Computed values

orthorhombic ruthenium diboride by GAM (remark: doubtful: it includes the strain energy of another functional's geometry) -> formation enthalpy -0.3 eV/atom
K2AgVCl6 (P-3m1) by DFT (r2SCAN) -> net spin moment 0.2 μB per atom
K2Te5 (C2/m, no. 12), Br_Te (4-fold site), on 1 of 20 sublattice sites by hybrid DFT (HSE06) (remark: doubtful: it includes the strain energy of another functional's geometry) -> substitution energy 0.6 eV
Ag3MnP2O8 (P-1), neutral P vacancy, 42-atom cell, from the pure elements by hybrid DFT (HSE06) (remark: doubtful) -> defect formation enthalpy ΔHf 12.9 eV